compound, space group, system, method, remark, theoretical E_gap [eV]
Mg4LaGa3, P4/mmm, -, DFT-PBEsol, -, 0.0
ordered In₀.₆Ga₀.₄As₀.₂P₀.₈, "R3m, #160", -, DFT-PBEsol, doubtful: the gap is so narrow that the bands may be crossed or inverted, 0.1
gamma′-TiCo₃, -, under biaxial strain of +0.75% in the (001) plane, DFT (r2SCAN), doubtful, 0.0
Ag2CuSiTe4, I-42m, +3% uniaxial strain along [001], DFT-PBEsol, -, 0.0